Calculated properties

Crystal, Space group, Case, Theory, Remark, Result
RuAl, Pm-3m, "I trapped at a vacancy of Ru, I next to 7 Ru and 7 Al, one Al atom moved from its own site to a site of Ru, including the vacancy's formation, I taken from HI with release of H2, removed Ru referred to the pure element", r2SCAN meta-GGA, not checked against measurements, dissolution energy neglecting zero-point vibrations 3.96 eV; solution energy E_sol including zero-point energy 3.99 eV
cubic zirconium(IV) carbide, No. 225, "V_C–O complex, O uptake from H₂O with H₂ evolution, at a site bordered by 6 Zr, counting the cost of creating the vacancy by moving one C to its elemental phase", PBEsol on rescaled r2SCAN geometries, not checked against measurements, dissolution energy neglecting zero-point vibrations -1.92 eV; solution energy including r2SCAN zero-point energy -2.15 eV
Ta2AlC, P63/mmc, "interstitial B, most stable site, B takes a site of C and pushes that atom out, B next to 6 Ta, host C displaced off the lattice sites, B taken from B2H6 with release of H2", r2SCAN+rVV10 on rescaled r2SCAN geometries, "not checked against measurements; the lowest interstitial has a host atom off its site, which may take a high barrier to reach; in the undisturbed crystal it would dissolve less, bind to vacancies more strongly and perhaps move faster", dissolution energy neglecting zero-point vibrations 0.99 eV; solution energy including r2SCAN zero-point energy 0.68 eV
tetragonal moly disilicide, No. 139, "V_Si–S complex, S adjacent to 5 Mo and 9 Si, including the cost of creating the vacancy, H₂S as S source with H₂ as by-product, elemental reservoir for the removed Si", RPBE on rescaled r2SCAN geometries, not checked against measurements; vacancy energies converge slowly with the cell's size in this crystal, dissolution energy neglecting zero-point vibrations 2.03 eV; solution energy including r2SCAN zero-point energy 1.95 eV
cubic titanium(IV) carbide, No. 225, "Sn_C defect, chemical potentials bounded by the elemental phases or spontaneous vacancy formation, competing compounds not considered", optB86b-vdW on r2SCAN geometries, not checked against measurements, "solution energy of Sn under Ti-rich conditions, relative to bulk Sn 5.65 eV; solution energy of Sn under C-rich conditions, relative to bulk Sn 6.51 eV"
orthorhombic molybdenum hemicarbide, No. 60, "V_C–S complex, S coordinated by 6 Mo, vacancy formation energy included, S referenced to S₂ gas and removed C to elemental C", PBEsol on rescaled r2SCAN geometries, not checked against measurements, dissolution energy neglecting zero-point vibrations 1.02 eV; solution energy including r2SCAN zero-point energy 1.08 eV
cubic elemental tantalum, No. 229, K_Ta defect, RPBE on r2SCAN geometries, not checked against measurements; may not be converged with the cell's size, solution energy of K relative to bulk K 6.29 eV
TiAlN2, I41/amd, "In on Ti's site, an ordered alloy", r2SCAN meta-GGA, not checked against measurements, heat of solution of indium (references: bulk In and bulk Ti) 5.45 eV